W_Ga with added H near the a-SiO2/a-InGaZnO4 interface, 6.1 Å into the amorphous InGaZnO4 from interface 1 | HSE06 (remark: one site in one model) | total spin moment in charge state +2 0.00 μ_B
silicon dangling bond with three oxygen back bonds near the interface between SiO2 and the polar surfaces of 4H-SiC, 4.6 Å into the amorphous SiO2 from interface 1, the Si face, (0001), of 4H-SiC against SiO2 | HSE06 (remark: one site in one model) | total spin moment in charge state 0 1 μ_B | Si–O bond length, the shortest bond of the Si atom, in charge state 0 1.617 Å | partial charge of the silicon atom from intrinsic atomic orbitals, charge state 0 1.38 e | maximum on-site spin moment from Hirshfeld partitioning, on Si, charge state 0 0.69 μ_B